Calculated properties

Calculations on the B_Ga–F_N pair in GaN (charge +1, spin 1/2, about C1 symmetry, nucleus: Ga with 3 N at 1.95 to 1.96 Å, with the most spin) with DD-PBE0 on HSE06 geometries (remark: this charge is never the stable one) yield a quadrupole coupling eQVzz/h of ⁶⁹Ga of 28.1 MHz and a net spin on the atom (in its Voronoi cell) of 0.363 electrons.